Simulation summary

MgY2Cu2 (space group P4/mbm)
functional: DFT-r2SCAN
formation energy: -0.25 eV per atom

MAB phase Mo<sub>2</sub>AlB<sub>2</sub>
functional: SevenNet-l3i5 (machine-learned potential)
volume: 11.2 Å³ per atom

tetrataenite (FeNi)
functional: DFT-PBEsol
density of states within about 0.2 eV of the Fermi level: 0.642 states/eV per atom
mean Fermi velocity: 4.513 10⁵ m/s
spin polarisation near the Fermi level: -29.36 %
largest spin moment on one atom: 2.533 μB
experimental value: Fe0.5Ni0.5 (alloy, Fm-3m): ordered moment 2.54 μB (single crystal, for Fe, 300 K, disordered, neutron scattering)

BaZn2Bi2 (space group I4/mmm)
functional: DFT-PBEsol
formation energy: -0.40 eV per atom

Nb<sub>2</sub>IrPdSi<sub>2</sub> (space group Pmc2<sub>1</sub>, #26)
functional: DFT-r2SCAN
volume: 14.9 Å³ per atom

V<sub>2</sub>Se<sub>3</sub> (space group P2<sub>1</sub>/m, #11), P substitutional on Se (P<sub>Se</sub>) (3-fold site), substituted fraction x = 1/18
functional: DFT-PBEsol
density of states within about 0.4 eV of the Fermi level: 0.706 states/eV per atom

Pt<sub>5</sub>PdCo<sub>4</sub>Ni<sub>2</sub> (space group Imm2, #44)
functional: DFT-PBEsol
magnetic moment: 0.91 μB per atom

SrIn<sub>2</sub>SnO<sub>6</sub>, (11-20)-oriented film, about 11 Å thick, orientation given in the ordered crystal's axes, with sulfur in place of the outermost oxygen
functional: HSEsol
theoretical band gap: 2.66 eV

Ru<sub>5</sub>Si (space group P2/m, #10)
functional: mBEEF
density of states within about 0.4 eV of the Fermi level: 1.001 states/eV per atom

Sc2InAl2N5 (space group Imm2)
functional: DFT-r2SCAN
volume: 10.4 Å³ per atom

BaSr<sub>2</sub>Ca<sub>3</sub> (110) surface (space group P4/mmm, #123), 13.0 Å thin film
functional: DFT-PBEsol
remark: doubtful
density of states within about 0.2 eV of the Fermi level: 1.477 states/eV per atom

nickel disulfide (100) surface (space group Pnnm, #58), 4.5 Å thin film
functional: DFT (LDA)
work function: 4.87 eV

La<sub>3</sub>IrPd<sub>2</sub>Sn<sub>3</sub> (10-10) surface (space group P-62m, #189), 19.6 Å thin film
functional: DFT-HSE06
remark: doubtful: it includes the strain energy of another functional's geometry
surface energy: 1.06 J/m²

HgZn<sub>4</sub>S<sub>3</sub>Te<sub>2</sub> (space group R3m, #160)
functional: DFT-r2SCAN
formation energy: -0.59 eV per atom

YbAl2 (space group Fd-3m), Si substituting for Al, 1 in 16
functional: DFT-HSE06
remark: doubtful: it includes the strain energy of another functional's geometry
substitution energy: 0.01 eV

LaY<sub>2</sub>InO (space group P4/mmm, #123), neutral O vacancy (VO), vs. pure elements, 30 atoms/cell
functional: r²SCAN+D3(BJ)-ATM
formation energy: 6.85 eV